DFT results

α-cristobalite SiO$_2$(101) slab terminated with chlorine at 4.9 atoms/nm², HfCl4 adsorbed, 1.63 nm² cell / r²SCAN+rVV10 / d$_{min}$(Hf_molecule–Cl_surface): 3.11 Å / Bader charge of the adsorbate: -0.01 e